Calculated properties

r2SCAN+rVV10 gives Na4Cd2SnSiS8 (P1) an E_form of -1.0 eV/atom.
HSE06 predicts that Be2Al6O11 (P2_1, #4) has a theoretical energy gap of 7.3 eV.
r²SCAN predicts that Ni3AlSn (P6_3/mmc, #194) has a magnetic moment of 0.0 μ_B/atom.
r2SCAN+U gives ZnV7O12 (P1) a density of 5.18 g/cm^3 and a formation energy ΔEcp relative to the most competing phases of 78 meV per atom.